formula	space group	system	theory	result
Y3RuGa3Ge2 (yttrium ruthenium gallium germanide)	P-62m	-	r2SCAN+SOC	volume 19.7 Å³ per atom
CO2	Pbcn	at 3 GPa	HSE06+D3	lowest ω_opt(Γ) (< 0 if imaginary) -35.90 cm-1